Simulation summary

the reaction CCHCHCHC(C)CHC* → CCHC(C)CHCHCC* + H* on Ru(0001) precovered with 3.9 CO per nm² (1.02 nm² cell) was studied in rev-vdW-DF2 (remark: the barrier may be too high, as the path starts above the reactants' lowest state), where its C-H distance in the transition state (breaking bond) equals 1.42 Å, its magnitude of the transition state's imaginary frequency (rigid slab) equals 603 cm-1, its net Bader charge on the adsorbate in the transition state equals -1.44 e and its zero-point correction to the forward barrier equals -0.20 eV.
Within rev-vdW-DF2, the reaction CH3CCHC(CH3)O* → CH3CCHC(CH2)O* + H* on Mo(110) is found to have a C-H distance in the transition state (breaking bond) of 1.47 Å, a magnitude of the transition state's imaginary frequency (rigid slab) of 933 cm-1, a net Bader charge on the adsorbate in the transition state of -1.66 e and a zero-point correction to the forward barrier of -0.12 eV.